Simulation summary

Crystal, Symmetry, System, Theory, Remark, Result
Ga5AlN6, P3m1, -, GFN1-xTB (tight binding), -, average volume per atom 12.9 A^3/atom
In6SSe5, -, "two-dimensional structure, +2% uniaxial strain along the shortest lattice vector, other dimensions fixed", GGA-PBEsol, doubtful, VBM depth below vacuum 6.01 eV
CrVP2 (chromium vanadium phosphide), Imm2, -, SCAN, doubtful: it includes the strain energy of another functional's geometry, enthalpy of formation -0.59 eV atom⁻¹
Ta2S5 (tantalum sulfide), C2/m, -, r²SCAN, -, enthalpy of formation -0.82 eV atom⁻¹